DFT results

mBEEF gives LaSc$_{2}$NS$_{2}$ (P$\bar{3}$m1) a formation energy of -1.96 eV/atom.

PET-OMat-S (machine-learned potential) predicts that Ca$_{3}$Al (Pm$\bar{3}$m) has a formation energy of -0.04 eV/atom.

r²SCAN gives NbMo$_{2}$Al$_{9}$ (Fmmm) a formation energy of -0.36 eV/atom.

r²SCAN gives Sc2SeP (R-3m) a formation energy of -1.87 eV/atom.

PET-MAD-S 1.6+D3(BJ) (machine-learned potential) gives Lu$_{3}$Se$_{2}$SF$_{3}$ (R32) a formation energy of -3.14 eV/atom.

PET-OMAD-S (machine-learned potential) gives Sc$_{6}$AlSn (P4/mmm) a formation energy of -0.38 eV/atom.

PET-MAD-S 1.6 (machine-learned potential) predicts that NaIn$_{2}$ClBr$_{2}$ (I4/mmm) has a formation energy of -1.19 eV/atom.

optB88-vdW gives Li$_{2}$Ba$_{2}$SbBi (P$\bar{6}$m2) a formation energy of -1.04 eV/atom.

r²SCAN predicts that Sn$_{7}$C (Pmm2) has a formation energy of 0.38 eV/atom.

PBEsol predicts that Zr2Rh6B (Fm-3m) has a formation energy of -0.85 eV/atom.

optPBE-vdW predicts that ordered SnS$_{1.5}$Te$_{0.5}$ (Pm) has a formation energy of -0.36 eV/atom.

WC gives LaCuIn$_{2}$Si (Imm2) (remark: doubtful: it includes the strain energy of another functional's geometry) a formation energy of -0.27 eV/atom.